We ran r²SCAN+rVV10//rev-vdW-DF2 on the NH<sub>3</sub>* + Br* → NH<sub>2</sub>* + HBr* step on the (110) facet of tetragonal-phase MoSi<sub>2</sub> with Mo/Si termination (remark: the same calculation in rev-vdW-DF2 missed its lab check) and found that its activation barrier from the separately adsorbed reactants is 1.68 eV.

We ran RPBE//rev-vdW-DF2 on the reaction Rh(EtCp)(chd)* + O* → Rh(cyclo[C(CHCH3)CHCHCHCH])(chd)* + OH* on Rh(211) precovered with 7.9 O per nm² (1.78 nm² cell, chd: 1,3-cyclohexadiene) (remark: the layer rearranges into a higher form than its reference, and a lower one may exist; an adsorbate's ring lies on the surface, and has nearly left its metal) and found that its activation barrier from the separately adsorbed reactants is 1.00 eV.

We ran optB88-vdW//rev-vdW-DF2 on the reaction ZrCpCl3* + H* → ZrCl3* + CpH* on Si-terminated ZrSi2(021) (axes c < a < b) (remark: the same calculation in rev-vdW-DF2 missed its lab check; the saddle is only one stage's, and another may be higher; DFT didn't follow the whole path) and found that its activation barrier from the separately adsorbed reactants is 2.20 eV.

When the reaction IrCl3* + Si* → IrCl2* + SiCl* on Si-terminated IrSi(011) (axes b < a < c) precovered with 7.6 Si per nm² (1.57 nm² cell) is calculated with RPBE//rev-vdW-DF2 (remark: an adsorbed state may be short-lived; it may split as it lands; the surface itself rearranges), the activation barrier from the separately adsorbed reactants is 0.70 eV.

When the reaction CuI* + H* → Cu* + HI* on Al-terminated θ-CuAl2(001) precovered with 19.2 H per nm² (1.46 nm² cell) is calculated with optB88-vdW//rev-vdW-DF2 (remark: the same calculation in rev-vdW-DF2 missed its lab check on clean surfaces' barriers; the layer rearranges into a higher form than its reference, and a lower one may exist; the path's real top is probably higher; only an estimate, as no saddle converged), the activation barrier from the separately adsorbed reactants is 1.81 eV.

When the reaction Ru(CH2CHCHCH2)(PhEt)* + O* → Ru(CH2CHCHCH2)* + cyclo[C(CH2CH3)(O)CHCHCHCHCH]* on Ru(0001) (PhEt: ethylbenzene) is calculated with optB88-vdW//rev-vdW-DF2 (remark: the same calculation in rev-vdW-DF2 missed its lab check; a bond is so stretched that an adsorbate may be little more than its pieces; the saddle is only one stage's, and another may be higher; a lower path, on which other bonds change too, may exist; the barrier may be far too high, as the path may not begin at the reactant's lowest pose; the path may not begin at the reactant's pose; DFT didn't follow the whole path), the activation barrier from the separately adsorbed reactants is 1.91 eV.

When the reaction ZrCp2Cl2* + H* → ZrCp2Cl* + HCl* on Al-terminated D023-ZrAl3(110) is calculated with r²SCAN+rVV10//rev-vdW-DF2 (remark: the same calculation in rev-vdW-DF2 missed its lab check; the path's real top is probably higher; only an estimate, as no saddle converged), the activation barrier from the separately adsorbed reactants is 1.81 eV.

We ran RPBE//rev-vdW-DF2 on the elementary step HfI<sub>4</sub>(ads) + SiCl<sub>3</sub>(ads) → HfI<sub>3</sub>(ads) + SiCl<sub>3</sub>I(ads) on Si-terminated HfSi(210) (b < c < a axis setting) (remark: close to its periodic image, so may depend on the cell's size; the barrier may be too low, as DFT didn't follow the whole path; a much lower path may exist) and found that its activation barrier from the separately adsorbed reactants is 1.77 eV.

When the reaction N2H4* + F* → NH2NH* + HF* on Ir(100) is calculated with optB88-vdW//rev-vdW-DF2 (remark: the same calculation in rev-vdW-DF2 missed its lab check; a lower minimum lies just before the saddle), the activation barrier from the separately adsorbed reactants is 0.25 eV.

We ran optB88-vdW//rev-vdW-DF2 on the reaction MoO2(acac)2* + O* → MoO2(acac)* + CH3C(O)2CHC(CH3)O* on Mo(110) precovered with 4.6 O per nm² (1.75 nm² cell, acac: acetylacetonate) (remark: the same calculation in rev-vdW-DF2 missed its lab check on clean surfaces' barriers; the barrier may be too high, as the path starts above the reactants' lowest state; the path may rise further; only an estimate, as no saddle converged) and found that its activation barrier from the separately adsorbed reactants is 2.89 eV.

We ran optB88-vdW//rev-vdW-DF2 on the reaction Si2H6* + Cl* → SiH3SiH2* + HCl* on Si-terminated NiSi2(111) precovered with 8.7 Cl per nm² (1.15 nm² cell) (remark: the same calculation in rev-vdW-DF2 missed its lab check on clean surfaces' barriers; the surface itself rearranges; the layer rearranges into a higher form than its reference, and a lower one may exist; the barrier may be too high, as the path starts above the reactants' lowest state; a lower path, on which other bonds change too, may exist) and found that its activation barrier from the separately adsorbed reactants is 2.72 eV and its reverse activation barrier from the separately adsorbed products is 2.03 eV.

When the reaction H2* + Cl* → HCl* + H* on Ni/Si-terminated NiSi(010) (axes b < a < c) is calculated with RPBE//rev-vdW-DF2, the activation barrier from the separately adsorbed reactants is 0.83 eV.

When the reaction of adsorbed NH with adsorbed O to give adsorbed OH and adsorbed N on the Al-terminated (10-11) surface of Ni<sub>2</sub>Al<sub>3</sub> is calculated with optB88-vdW//rev-vdW-DF2 (remark: the same calculation in rev-vdW-DF2 missed its lab check; a much lower path may exist), the activation barrier from the separately adsorbed reactants is 1.87 eV.

We ran r²SCAN+rVV10//rev-vdW-DF2 on the reaction ScCp2Cl* + SiH3* → ScCp2* + SiH3Cl* on Sc/Si-terminated ScSi(010) (axes c < a < b) (remark: the same calculation in rev-vdW-DF2 missed its lab check) and found that its activation barrier from the separately adsorbed reactants is 1.71 eV.

We ran rev-vdW-DF2 on the surface step Si<sub>3</sub>H<sub>8</sub>* + Br* → SiH<sub>3</sub>SiH<sub>2</sub>SiH<sub>2</sub>* + HBr* on the Si-terminated NbSi<sub>2</sub>(10-12) surface carrying 6.5 preadsorbed Br per nm² (1.53 nm² cell) (remark: this method missed its lab check on clean surfaces' barriers; the surface itself rearranges; an adsorbed state may be short-lived; the layer rearranges into a higher form than its reference, and a lower one may exist; only an estimate, as no saddle converged) and found that its activation barrier from the separately adsorbed reactants is 2.14 eV and its reverse activation barrier from the separately adsorbed products is 1.70 eV.

We ran r²SCAN+rVV10//rev-vdW-DF2 on the reaction Co(acac)3* + H* → Co(acac)2* + Hacac* on Co/Si-terminated CoSi2(110) (Hacac: acetylacetone (enol), acac: acetylacetonate) (remark: the same calculation in rev-vdW-DF2 missed its lab check; only an estimate, as no saddle converged) and found that its activation barrier from the separately adsorbed reactants is 1.03 eV.

When the reaction Zn(C2H5)2Cl* + WO2Cl* → WO2(C2H5)Cl* + Zn(C2H5)Cl* on W(110) is calculated with r²SCAN+rVV10//rev-vdW-DF2 (remark: the same calculation in rev-vdW-DF2 missed its lab check; a bond is so stretched that an adsorbate may be little more than its pieces; the barrier may be far too high, as the path may not begin at the reactant's lowest pose; the path may not begin at the reactant's pose; only an estimate, as no saddle converged; a reactant or product has no intact minimum), the activation barrier from the separately adsorbed reactants is 0.34 eV.

When the elementary step Al(CH3CH(CH2)CH3)2* + RuCl2(CO)3* → Al(CH3CH(CH2)CH3)2Cl* + RuCl(CO)3* on RuAl(110) with mixed Al/Ru termination is calculated with optB88-vdW//rev-vdW-DF2 (remark: the same calculation in rev-vdW-DF2 missed its lab check; the saddle has no imaginary mode on a rigid slab), the activation barrier from the separately adsorbed reactants is 0.04 eV.

When the reaction TaCp2(NH)* + H* → TaCp(NH)* + CpH* on N-terminated ε-TaN(10-11) is calculated with optB88-vdW//rev-vdW-DF2 (remark: the same calculation in rev-vdW-DF2 missed its lab check; the barrier may be far too high, as the path may not begin at the reactant's lowest pose; the path's real top is probably higher; only an estimate, as no saddle converged), the activation barrier from the separately adsorbed reactants is 2.07 eV.

When the reaction H2* + Cl* → HCl* + H* on Al-terminated γ-TiAl(110) precovered with 11.0 Cl per nm² (1.37 nm² cell) is calculated with r²SCAN+rVV10//rev-vdW-DF2 (remark: the same calculation in rev-vdW-DF2 missed its lab check on clean surfaces' barriers; the surface itself rearranges; the layer rearranges into a lower form than its reference; the layer has a lower arrangement that the search missed; the barrier may be too high, as the path starts above the reactants' lowest state; may include a further rebuilding of the surface; the layer is metastable; the slab's lower magnetic state isn't used), the activation barrier from the separately adsorbed reactants is 3.01 eV.

We ran RPBE//rev-vdW-DF2 on the reaction Ni(tmeda)Cl2* + Al(CH3)3* → Ni(tmeda)Cl* + Al(CH3)3Cl* on Al-terminated NiAl(100) (tmeda: tetramethylethylenediamine) (remark: the barrier may be far too high, as the path may not begin at the reactant's lowest pose; only an estimate, as no saddle converged) and found that its activation barrier from the separately adsorbed reactants is 0.53 eV.

When the reaction Ti(N(CH3)2)2Cl2* + H* → Ti(N(CH3)2)Cl2* + HN(CH3)2* on Si-terminated C54-TiSi2(111) precovered with 13.9 H per nm² (1.36 nm² cell) is calculated with r²SCAN+rVV10//rev-vdW-DF2 (remark: the same calculation in rev-vdW-DF2 missed its lab check on clean surfaces' barriers; the surface itself rearranges; the layer rearranges into a higher form than its reference, and a lower one may exist; may include a further rebuilding of the surface; the barrier may be too low, as DFT didn't follow the whole path; DFT didn't follow the whole path), the activation barrier from the separately adsorbed reactants is 1.39 eV.

When the reaction CH3NC(CH3)NCH2* + O* → CH3NC(CH3)NCH* + OH* on Cu(111) is calculated with rev-vdW-DF2 (remark: this method missed its lab check), the activation barrier from the separately adsorbed reactants is 0.80 eV.

When the surface reaction H<sub>2</sub>O* + I* ⟶ HI* + OH* on the Si/Ti-terminated Ti<sub>5</sub>Si<sub>3</sub>(0001) slab is calculated with optB88-vdW//rev-vdW-DF2 (remark: the same calculation in rev-vdW-DF2 missed its lab check; the program warned about an electronic state; only an estimate, as no saddle converged), the activation barrier from the separately adsorbed reactants is 1.39 eV.